Computed values

gas-phase reaction SnH3(iBu) → SnH4 + Me2C=CH2; ωB97M(2)//PBE0-D3(BJ) (remark: not checked against measurements); 298 K reaction enthalpy: 87.9 kJ/mol
the gas-phase reaction Ti(iPr)4 → TiH(iPr)3 + propene; r2SCAN-D4//PBE0-D3(BJ) (remark: not checked against measurements); 298 K reaction enthalpy: 121.9 kJ/mol
gas-phase ligand exchange Al(CH3CH(CH3)O)(CH3)2 + AlH3 → AlH(CH3)2 + AlH2(CH3CH(CH3)O); PW6B95-D3(BJ)//ωB97X-D3(BJ) (remark: not checked against measurements); ΔHr(T = 298 K): 2.4 kJ/mol
the gas-phase protolysis Rh(acac)(cod) + HI → Rh(cod)I + Hacac, Hacac: acetylacetone (enol), acac: acetylacetonate, cod: 1,5-cyclooctadiene; PBE0-D3(BJ)//ωB97X-D3(BJ) (remark: the same calculation in ωB97M-V missed its lab check on transition metals' reaction enthalpies); ΔHr(T = 298 K): 10.2 kJ/mol
the gas-phase reaction SiCl(CH3)3 + SiF(OH)(OSiH3)2 → Si(CH3)3(OSiF(OSiH3)2) + HCl, second reactant: a molecular model of a silanol beside a fluoride; surface modeled: silica; PBE0-D3(BJ)//ωB97X-D3(BJ) (remark: not checked against measurements); ΔHr(T = 298 K): -15.4 kJ/mol
homogeneous gas reaction in which Co(CH₂CHCH₂)(CO)₃ and SiH₂Cl₂ swap ligands to yield CoCl(CO)₃ and SiH₂ClCH₂CHCH₂; CCSD(T)//ωB97X-D3(BJ) (remark: not checked against measurements; a large T1 diagnostic); ΔHr(T = 298 K): 86.1 kJ/mol
gas-phase reaction MoOCl4 + cyclo[OSiH2OSiH2OSiH2OSiH2] → MoO(OSiH2OSiH2OSiH2OSiH2Cl)Cl3, second reactant: a molecular model of a siloxane ring of four Si; surface modeled: silica; PW6B95-D3(BJ)//ωB97X-D3(BJ) (remark: not checked against measurements; the new group bends back onto the metal, which a surface may not allow); ΔHr(T = 298 K): -44.3 kJ/mol
gas-phase reaction WOCl2 → WCl2 + O; r2SCAN+rVV10//PBE0-D3(BJ) (remark: not checked against measurements; a ground state's spin is unsure); ΔHr(T = 298 K): 750.4 kJ/mol
gas-phase protolysis Ru(C2H5)Cp(CO)2 + HCl → RuCpCl(CO)2 + C2H6; r2SCAN-D4//ωB97X-D3(BJ) (remark: the same calculation in ωB97M-V missed its lab check on transition metals' reaction enthalpies); ΔHr(T = 298 K): -89.5 kJ/mol
gas-phase reaction of IrCl(CO)₂ with NH₃ giving the oxidative-addition product IrH(NH₂)Cl(CO)₂; ωB97M-V//ωB97X-D3(BJ) (remark: this method missed its lab check on transition metals' reaction enthalpies); ΔHr(T = 298 K): -51.2 kJ/mol; reaction free energy ΔG at 100 °C and 1 bar: 8.1 kJ/mol; reaction free energy ΔG at 200 °C and 1 bar: 23.7 kJ/mol; reaction free energy ΔG at 300 °C and 1 bar: 39.1 kJ/mol; reaction free energy ΔG at 400 °C and 1 bar: 54.2 kJ/mol
the gas-phase reaction SiH3(NHtBu) → SiH3(NH2) + Me2C=CH2; ωB97M-V//PBE0-D3(BJ) (remark: not checked against measurements); 298 K reaction enthalpy: 63.1 kJ/mol; reaction free energy at 298 K and 1 bar: 11 kJ/mol; reaction free energy at 500 K and 1 bar: -25 kJ/mol; reaction free energy at 700 K and 1 bar: -61 kJ/mol
gas-phase reaction Ti(nPr)Cl3 → TiHCl3 + propene; ωB97M-V//PBE0-D3(BJ) (remark: not checked against measurements); 298 K reaction enthalpy: 134.4 kJ/mol; reaction free energy at 298 K and 1 bar: 86 kJ/mol; reaction free energy at 500 K and 1 bar: 50 kJ/mol; reaction free energy at 700 K and 1 bar: 15 kJ/mol
the gas-phase reaction Hf(MeCp)2(CH3)2 + HOSiH2OSiH2OH → Hf(OSiH2OSiH2OH)(MeCp)(CH3)2 + MeCpH, second reactant: a molecular model of a pair of neighbouring silanols; surface modeled: silica; MeCpH: 1-methylcyclopentadiene; PW6B95-D3(BJ)//ωB97X-D3(BJ) (remark: not checked against measurements; the new group bends back onto the metal, which a surface may not allow); ΔHr(T = 298 K): -14.8 kJ/mol
gas-phase reaction MoO2Br → MoO2 + Br; ωB97M-V//PBE0-D3(BJ) (remark: not checked against measurements); ΔHr(T = 298 K): 370.0 kJ/mol
gas-phase abstraction Pt(CH3)2(cod) + H → Pt(cyclo[CH2CH2CHCHCH2CHCHCH])(CH3)2 + H2, cod: 1,5-cyclooctadiene; r2SCAN-D4//ωB97X-D3(BJ) (remark: the same calculation in ωB97M-V missed its lab check on transition metals' reaction enthalpies); ΔHr(T = 298 K): -78.1 kJ/mol
gas-phase reaction WOF4 + SiH4 → W(O)HF3 + SiH3F; r2SCAN-D4//PBE0-D3(BJ) (remark: not checked against measurements); 298 K reaction enthalpy: 23.5 kJ/mol